Simulation summary

[TASK on r2SCAN geometries] heavily iodine-doped β-Ga2O3 (C2/m) with dopants occupying 5.56% of the oxygen sites (3.2×10²¹ atoms/cm³), neutral-dopant supercell, site adjacent to 3 Ga atoms (1 on tetrahedral sites), cell held at the pristine r2SCAN lattice, spin-orbit coupling omitted (remark: not checked against measurements; the valence band edge is ill-defined): calculated mean energy of the I p in-gap level relative to the valence band maximum = 0.71 eV, calculated iodine p gap-level bottom, from the VBM = -0.17 eV, calculated top of the in-gap I p band, measured from the valence band maximum = 1.22 eV, occupancy of the I p level in the band gap = 100 %, I character of the I p-like in-gap state = 40 %